Computed values

Within PET-OMAD-S (machine-learned potential), GeSi3 [P-4m2] (+2.4% biaxial strain in the (100) plane) is found to have a lowest zone-centre optic mode frequency (negative when imaginary) of 122.3 cm-1. AlMoN2 [P-3m1] (on the lattice of VMoN2) was studied in r2SCAN, where its lowest zone-centre optic mode frequency (negative when imaginary) equals 221.4 cm-1. Within r2SCAN, rock-salt GeC [Fm-3m] (-1.5% biaxial strain in the (001) plane) is found to have a lowest zone-centre optic mode frequency (negative when imaginary) of -173.9 cm-1. Within PW91, bromargyrite (AgBr) (under biaxial strain of +0.5% in the (111) plane) is found to have a lowest zone-centre optic mode frequency (negative when imaginary) of 69.09 cm-1. ferroelectric LiTaO3 [R3c] was studied in PBEsol, where its lowest zone-centre optic mode frequency (negative when imaginary) equals 140.6 cm-1 and its average electronic part of the relative permittivity equals 5.189. When it is measured, the electronic permittivity is 4.75 (single crystal, at 500 nm, along c, square of index near 500 nm, not long-wavelength limit). Cd2SnCuO4 [Pmm2] was studied in MACE-MPA-0 (machine-learned potential), where its lowest zone-centre optic mode frequency (negative when imaginary) equals 42.88 cm-1. YScInN3 [P3m1] was studied in PBE, where its lowest zone-centre optic mode frequency (negative when imaginary) equals 98.98 cm-1 and its average electronic part of the relative permittivity equals 9.373. LaSmCuO4 [I4mm] was studied in MACE-MPA-0 (machine-learned potential), where its lowest zone-centre optic mode frequency (negative when imaginary) equals 112.4 cm-1. ZrPtSi [Pnma] ((001) biaxial strain, ε_∥ = +3%, ε_⊥ = 0) was studied in MACE-MPA-0 (machine-learned potential), where its lowest zone-centre optic mode frequency (negative when imaginary) equals 60.96 cm-1. Within MACE-MPA-0+D3(BJ) (machine-learned potential), cubic SrTiO3 [Pm-3m] is found to have a lowest zone-centre optic mode frequency (negative when imaginary) of -72.81 cm-1. Within r2SCAN, Zr3Ag [Pm-3m] ((001) biaxial strain, ε_∥ = -1.5%, ε_⊥ = 0) is found to have a lowest zone-centre optic mode frequency (negative when imaginary) of 101.8 cm-1. SrMgBr4 [P4/mmm] was studied in PBE (remark: doubtful), where its lowest zone-centre optic mode frequency (negative when imaginary) equals -68.60 cm-1.